| Compound | Case | Method | Remark | Result |
|---|---|---|---|---|
| wurtzite Ga0.75Sc0.25N doped with 12.5% In on the cation sites | stress-free, one quasi-random Ga30Sc12In6N48 cell, lowest unconstrained path found for polarization reversal in 48 formula units | r2SCAN | not checked against measurements | switching barrier 87.2 meV per formula unit |
| polar Pca2₁ ZrO2 containing Ba on 3.12% of cation sites together with compensating O-site vacancies on 1.56% of O sites | (111) film at +1% biaxial strain, one quasi-random Zr31BaO63 cell, uniform polarization reversal with the polar and spacer layers swapping roles | LDA | not checked against measurements | switching barrier 46.5 meV per formula unit; energy of the reversed state relative to the start, with the dopants left in place 24.3 meV per formula unit; spontaneous polarization (half the charge switched along c) 50.0 μC/cm² |
| cation-codoped polar orthorhombic Hf0.5Zr0.5O2 containing Gd (3.12% of cation sites) and Ta (3.12% of cation sites) | stress-free, one quasi-random Hf15Zr15GdTaO64 cell, uniform polarization reversal with the polar and spacer layers swapping roles | r2SCAN | not checked against measurements; another path to the same state is lower | switching barrier 61.3 meV per formula unit |
| Zn-Mo co-doped wurtzite GaN with 12.5% Zn and 4.17% Mo on the cation sites | stress-free, one quasi-random Ga40Zn6Mo2N48 cell, lowest unconstrained path found for polarization reversal in 48 formula units | r2SCAN | not checked against measurements | switching barrier 96.5 meV per formula unit |